First-principles data

- tungsten in place of an nickel atom in amorphous Ni₅₅W₄₅, mean over sites: r2SCAN (remark: not checked against measurements; a learned potential made the glass) substitution energy (against bulk W and bulk Ni) 0.69 eV
- Pt substituting for one Ni atom 4.0 Å beneath the (111) surface of ferromagnetic Ni: BEEF-vdW on rescaled rev-vdW-DF2 geometries (remark: the same calculation in rev-vdW-DF2 missed its lab check on pure metals) substitution energy (Pt taken from solid Pt, Ni returned to ferromagnetic solid Ni) -0.12 eV
- substitutional Ni replacing one N atom at a depth of 4.8 Å beneath the N-terminated ε-TaN(101̄1) surface: RPBE on rescaled rev-vdW-DF2 geometries (remark: the same calculation in rev-vdW-DF2 missed its lab check on pure metals) substitution energy (Ni taken from ferromagnetic solid Ni, N returned to gaseous NH3 minus 3/2 H2) 4.93 eV
- yttrium in place of an tungsten atom in amorphous W₅₀Si₂₀N₃₀, mean over sites: r2SCAN (remark: not checked against measurements; a learned potential made the glass; the glass settled further at some sites) substitution energy (against bulk Y and bulk W) -0.52 eV
- Ag in place of one Al atom 2.9 Å below the Al-terminated NiAl(100) surface: rev-vdW-DF2 (remark: this method missed its lab check on pure metals; the clean slab may be magnetic) substitution energy (Ag taken from solid Ag, Al returned to solid Al) 1.27 eV
- Ni substituting for one N atom 2.1 Å below the (100) surface of TiN: RPBE on rescaled rev-vdW-DF2 geometries (remark: the same calculation in rev-vdW-DF2 missed its lab check on pure metals) substitution energy (Ni taken from ferromagnetic solid Ni, N returned to gaseous NH3 minus 3/2 H2) 3.97 eV, segregation energy (from the like site 4.3 Å deep, negative if this site is favored) 0.07 eV
- Mn-doped Cu(100) (one substitutional dopant, site 1.8 Å below the surface): RPBE on rescaled rev-vdW-DF2 geometries (remark: the same calculation in rev-vdW-DF2 missed its lab check on pure metals) substitution energy (Mn taken from a free Mn atom, Cu returned to solid Cu) -3.01 eV, segregation energy (from the like site 5.4 Å deep, negative if this site is favored) -0.05 eV
- platinum in place of an tantalum atom in amorphous Ta₃₉Al₁₄N₄₇, mean over sites: PBEsol on r2SCAN geometries (remark: not checked against measurements; a learned potential made the glass) substitution energy (against bulk Pt and bulk Ta) 1.67 eV
- Nb on Ru's site in amorphous Ru50Ti50, mean over sites: r2SCAN (remark: not checked against measurements; a learned potential made the glass) substitution energy (against bulk Nb and bulk Ru) 0.76 eV
- Ga-doped Ti(0001) (one substitutional dopant, site 2.2 Å below the surface): RPBE on rescaled rev-vdW-DF2 geometries (remark: the same calculation in rev-vdW-DF2 missed its lab check on pure metals; magnetic, but relaxed without spin) substitution energy (Ga taken from gaseous GaH3 minus 3/2 H2, Ti returned to solid Ti) -2.03 eV, segregation energy (from the like site 4.5 Å deep, negative if this site is favored) 0.20 eV
- Sn substituting for one Ti atom 4.2 Å beneath the Si-terminated (021) surface of C49-TiSi₂, axes a < c < b: r2SCAN+rVV10 on rescaled rev-vdW-DF2 geometries (remark: the same calculation in rev-vdW-DF2 missed its lab check on pure metals; the real surface would probably be partly covered by its own adatoms) substitution energy (Sn taken from solid α-Sn, Ti returned to solid Ti) 6.17 eV
- Pd substituting for one Co atom 4.0 Å beneath the (0001) surface of ferromagnetic Co: r2SCAN+rVV10 on rescaled rev-vdW-DF2 geometries (remark: the same calculation in rev-vdW-DF2 missed its lab check on pure metals) substitution energy (Pd taken from solid Pd, Co returned to ferromagnetic solid Co) 0.36 eV
- bismuth in place of an titanium atom in amorphous TiB₂, mean over sites: RPBE on r2SCAN geometries (remark: not checked against measurements; a learned potential made the glass) substitution energy (against bulk Bi and bulk Ti) 5.86 eV
- Zr in place of one Ru atom 4.2 Å below the Al/Ru-terminated RuAl(110) surface: RPBE on rescaled rev-vdW-DF2 geometries (remark: the same calculation in rev-vdW-DF2 missed its lab check on pure metals) substitution energy (Zr taken from solid Zr, Ru returned to solid Ru) 0.32 eV
- antimony in place of an tungsten atom in amorphous W₆₄B₂₀N₁₆, mean over sites: r2SCAN (remark: not checked against measurements; a learned potential made the glass) substitution energy (against bulk Sb and bulk W) 2.86 eV
- V substituted at the Ru position in non-crystalline Ru₇₂B₂₈, mean over sites: RPBE on r2SCAN geometries (remark: not checked against measurements; a learned potential made the glass) substitution energy (against bulk V and bulk Ru) -1.10 eV
- Sc-doped stepped Ir(211) (one dopant atom on the Ir site 0.7 Å below the surface): RPBE on rescaled rev-vdW-DF2 geometries (remark: the same calculation in rev-vdW-DF2 missed its lab check on pure metals) substitution energy (Sc taken from solid Sc, Ir returned to solid Ir) -2.78 eV, segregation energy (from the like site 4.6 Å deep, negative if this site is favored) -1.00 eV
- silver in place of an tantalum atom in amorphous Ir₄₅Ta₅₅, mean over sites: PBEsol on r2SCAN geometries (remark: not checked against measurements; a learned potential made the glass; only 2 sites gave a value) substitution energy (against bulk Ag and bulk Ta) 1.47 eV
- Ni/Si-terminated NiSi(010) with one Si atom in the outermost plane replaced by S, axes b < a < c: rev-vdW-DF2 (remark: this method missed its lab check on pure metals) substitution energy (S taken from gaseous H2S minus H2, Si returned to solid Si) -0.84 eV, segregation energy (from the like site 5.0 Å deep, negative if this site is favored) -1.65 eV
- H filling a single Rh vacancy 3.3 Å beneath the MnP-type RhSi(011) surface with Si termination, axes b < a < c, H sits at the side of the vacancy, whose formation is included: rev-vdW-DF2 (remark: this method missed its lab check on pure metals) substitution energy (H taken from gaseous ½ H2, Rh returned to solid Rh) 2.72 eV
- one H-for-Si substitution 2.5 Å deep in tetragonal MoSi₂(112) with Si termination, H sits at the side of the vacancy, whose formation is included: r2SCAN+rVV10 on rescaled rev-vdW-DF2 geometries (remark: the same calculation in rev-vdW-DF2 missed its lab check on pure metals; metastable, as a structure with a displaced host atom lies lower) substitution energy (H taken from gaseous ½ H2, Si returned to solid Si) 1.76 eV, segregation energy (from the like site 4.4 Å deep, negative if this site is favored) -0.66 eV
- Sc substituting for one Ta atom at a depth of 4.0 Å in Al-terminated Al₃Ta(110): RPBE on rescaled rev-vdW-DF2 geometries (remark: the same calculation in rev-vdW-DF2 missed its lab check on pure metals) substitution energy (Sc taken from solid Sc, Ta returned to solid Ta) -0.03 eV
- phosphorus in place of an tantalum atom in amorphous Ta₇₅Si₂₅, mean over sites: r2SCAN (remark: not checked against measurements; a learned potential made the glass) substitution energy (against bulk P and bulk Ta) -0.15 eV
- Rh in place of one Al atom 1.1 Å below the Al-terminated Al3Ti(110) surface: rev-vdW-DF2 (remark: this method missed its lab check on pure metals) substitution energy (Rh taken from solid Rh, Al returned to solid Al) -0.34 eV, segregation energy (from the like site 4.0 Å deep, negative if this site is favored) -0.76 eV